First-principles data

According to DFT (r2SCAN), HfGe3O8 in P2 has a mean bond length at the Ge site for 6-fold coordination of 1.913 Å and a mean bond length at the Hf site for 6-fold coordination of 2.065 Å.
At the DFT (r2SCAN) level, Ni2PdPtGe4 in Pm shows a mean bond length at the Ge site for 6-fold coordination of 2.501 Å.
At the DFT (r2SCAN) level, Rh5SiGe2 in Pmc21 shows a mean bond length at the Ge site for 6-fold coordination of 2.470 Å.
According to DFT (r2SCAN), Co4Si3Ge in Cm has a mean bond length at the Ge site for 6-fold coordination of 2.409 Å and a mean bond length at the Si site for 6-fold coordination of 2.328 Å.
At the DFT (r2SCAN) level, Ge2Sn4S4TeSe in Cm shows a mean bond length at the Ge site for 6-fold coordination of 2.890 Å.
According to DFT (r2SCAN), Ni2Pd4Si7Ge in Cm has a mean bond length at the Ge site for 6-fold coordination of 2.585 Å and a mean bond length at the Si site for 6-fold coordination of 2.482 Å.
At the DFT (r2SCAN) level, Ge3SiO8 in P2/m shows a mean bond length at the Ge site for 6-fold coordination of 1.880 Å.
At the DFT (r2SCAN) level, Zn4Ni2Cu2SiGe in P2/m shows a mean bond length at the Ge site for 6-fold coordination of 2.400 Å and a mean bond length at the Si site for 6-fold coordination of 2.344 Å.